Calculated properties

| Compound | Symmetry | System | Functional | Remark | Result |
|---|---|---|---|---|---|
| La5OSi3 | I4/mcm | - | r2SCAN | has imaginary modes; without LO-TO splitting | highest-frequency Γ mode without LO–TO splitting 344 1/cm |
| RbV(SO4)2 | R-3 | at 600 K | r2SCAN+U | - | frequency ω at which the normalized cumulative κL reaches 50% 71 1/cm; frequency ω at which the normalized cumulative κL reaches 90% 415 1/cm |